## CuRh2U3Zn3 (P-62m)
DFT-r2SCAN results
remark: the magnetic order is undecided
magnetic moment: 0.84 μB per atom

## half-Heusler LuPtBi (F-43m)
DFT-r2SCAN results
bulk modulus B0: 104 GPa

## Be2MnO3 (Pca2_1)
r2SCAN+U+rVV10 results
calculated density: 3.87 g/cm3

## GeTe4Tl4 (P-42_1c), spin-restricted
r2SCAN+rVV10 results
calculated density: 7.01 g/cm3
cohesive energy (E_coh): 2.84 eV per atom

## CdVI4 (Cm)
r2SCAN+rVV10 results
V/N: 40.9 Å³ per atom

## Br2S2TcZr (Imm2)
DFT-r2SCAN results
E_f: -1.24 eV per atom

## Cd2Lu7Na7O16 (P222)
DFT-HSE06 results
E_f: -2.63 eV per atom

## As2CaIn2 (P6_3/mmc)
DFT-PBE results
E_f: -0.60 eV per atom

## CoGeTe (P2_1/c)
DFT-r2SCAN results
modulus of elasticity in shear: 83 GPa
Young's modulus: 199 GPa

## Ag2PdCl4 (Cmce)
DFT-PBE results
magnetic moment: 0.00 μB per atom

## B10Mg3W2 (C2/m)
DFT-PBE results
calculated density: 6.77 g/cm3
cohesive energy (E_coh): 5.84 eV per atom
total DOS at the Fermi energy: 0.16 per eV per atom

## C3Cl3FS2 (P-1)
r2SCAN+D4 results
V/N: 19.3 Å³ per atom

## Bi2S13Th5 (P-3m1)
DFT-HSE06 results
calculated energy band gap: 1.26 eV

## BaSmIr (Pbcm)
DFT-r2SCAN results
remark: 4f moments left out
magnetic moment: 0.00 μB per atom

## Na2CoMnO4 (Imma)
DFT-r2SCAN results
maximum on-site magnetic moment: 2.63 μ_B
magnetic polarization J: 0.00 T
energy gain of the FM state over the most stable alternative spin configuration: -65.3 meV per magnetic atom

## BaNO2V (P4mm)
r2SCAN+rVV10 results
E_f: -2.39 eV per atom